Simulation summary

Formula & Case & Method & Remark & Net spin on all the C atoms [electrons] & Net spin on all the Pt atoms [electrons] & Net spin on all the Si atoms [electrons] \\
\hline
4H-carborundum & Pt-for-Si substitution, 4H polytype, charge 0, spin 1, on the hexagonal site of Si, about Cs symmetry & HSE06 hybrid DFT & the ground state is unsure & 1.07 & 0.66 & 0.27 \\